DFT results

PBEsol run on CoCu4In (space group F-43m), -0.8% biaxial strain in the (001) plane finished: net magnetization = 0.18 μ_B/atom
rSCAN run on PbMnCdF6 (space group P312) finished: net magnetization = 0.56 μ_B/atom
PBEsol run on NbFe2Au8 (space group C2/m), lattice parameters set to NbFe2Pd8 values finished: net magnetization = 0.53 μ_B/atom
LDA run on CoAu4Cu5 (space group P3m1) finished: net magnetization = 0.19 μ_B/atom
optPBE-vdW run on MoBr4 (space group C2/m) finished: net magnetization = 0.19 μ_B/atom
LDA run on CrIr7 (space group Fm-3m), (111)-plane biaxial strain: +1.5% finished: net magnetization = 0.12 μ_B/atom
PBEsol+SOC run on UAu2Si2 (space group P4/nmm) (remark: not the ground state) finished: net magnetization = 0.43 μ_B/atom
r2SCAN run on Fe3Cu4 (space group R3), +4.5% biaxial strain in the (10-10) plane finished: net magnetization = 1.24 μ_B/atom
PBEsol run on NbCo4Al3 (space group I4/mmm) finished: net magnetization = 0.26 μ_B/atom
HSE03 run on CdCr2Te4 (space group Fd-3m) finished: net magnetization = 0.86 μ_B/atom
AM05 run on LaCrC2 (space group Amm2), spins 120° spiral finished: net magnetization = 0.00 μ_B/atom
r²SCAN+D3(BJ) run on W3VS8 (space group P-6m2) finished: net magnetization = 0.08 μ_B/atom
r2SCAN run on RbCrTeO6 (space group P312), at 5 GPa finished: net magnetization = 0.11 μ_B/atom
HSEsol run on NiCN2 (space group Cmcm) finished: net magnetization = 0.00 μ_B/atom
PBEsol+SOC run on UFe4B (space group P6/mmm) (remark: doubtful) finished: net magnetization = 0.43 μ_B/atom
optB88-vdW run on CuAgIrBr6 (space group R3), (0001)-plane biaxial strain: +2.4% (remark: doubtful: the smearing may have much effect on the result) finished: net magnetization = 0.09 μ_B/atom